RPBE at r2SCAN's lattice predicts that a N atom occupying an O lattice site adjacent to a Zn atom occupying an In lattice site in bixbyite In2O3 in No. 206 (charge state -1, C1 symmetry) has an average N–In bond length over 3 bonds to the defect N of 2.141 Å.